Simulation summary

| compound | symmetry | functional | result |
|---|---|---|---|
| LaYAgZn intermetallic | F-43m | DFT-r2SCAN | Bader partial charge averaged over La sites 1.25 e; Bader partial charge averaged over Y sites 1.51 e; Bader partial charge averaged over Ag sites -1.48 e; Bader partial charge averaged over Zn sites -1.29 e |
| PdAu intermetallic | C2/m | DFT-r2SCAN | mean Pd Bader volume 15.2 Å^3; mean Au Bader volume 17.2 Å^3 |